- Fe12GaGe3 (Imm2, no. 44), nonmagnetic calculation: r²SCAN density of states within about 0.4 eV of the Fermi energy 1.913 states/eV per atom